{"compound": "rhombohedral As2STe2", "space_group": "R3m, rhombohedral", "method": "GW (G₀W₀@PBE)", "theoretical Eg [eV]": 0.4}
{"compound": "monoclinic ruthenium tetraoxide", "space_group": "C2/c, monoclinic", "system": "biaxially strained by -0.75% in the (100) plane", "method": "LDA", "theoretical Eg [eV]": 2.0}
{"compound": "SrPbHf2O6", "space_group": "P4/mmm", "method": "HSE06", "theoretical Eg [eV]": 4.5}
{"compound": "Ga3B3N5As", "space_group": "Cm", "system": "+2.4% uniaxial strain along [100], other dimensions held", "method": "PBE+D3(BJ)", "theoretical Eg [eV]": 0.4}
{"compound": "orthorhombic CsAu2Cl3", "space_group": "Cmcm, orthorhombic", "method": "HSE06@PBE", "theoretical Eg [eV]": 2.9}
{"compound": "hexagonal WSTe", "space_group": "P-6m2, hexagonal", "method": "PBEsol0", "remark": "doubtful: the step to a band edge, which was taken from another method's bands, may not hold here", "theoretical Eg [eV]": 1.0}
{"compound": "tetragonal Cs3NbO8", "space_group": "I-42m, tetragonal", "system": "in the unit cell of Rb3NbO8", "method": "PBEsol", "theoretical Eg [eV]": 3.0}
{"compound": "HfGe2Si3N8", "space_group": "C2", "system": "-3% biaxial strain in the (001) plane", "method": "rSCAN", "theoretical Eg [eV]": 2.3}
{"compound": "trigonal NbSiC2", "space_group": "P3m1, trigonal", "system": "ordering with P3m1 symmetry, 12% of pairs unlike", "method": "PBE", "theoretical Eg [eV]": 0.0}
{"compound": "tetragonal OsAl2", "space_group": "I4/mmm, tetragonal", "system": "biaxially strained by -1.6% in the (001) plane", "method": "HSE06+D3(BJ)+SOC", "remark": "doubtful: the step to a band edge, which was taken from another method's bands, may not hold here", "theoretical Eg [eV]": 1.2}
{"compound": "GeSb2S4", "system": "sheet", "method": "HSE06", "remark": "doubtful: the step to a band edge, which was taken from another method's bands, may not hold here", "theoretical Eg [eV]": 0.6}
{"compound": "orthorhombic B4N3P", "space_group": "Imm2, orthorhombic", "method": "PBEsol+D3(BJ)", "theoretical Eg [eV]": 0.4}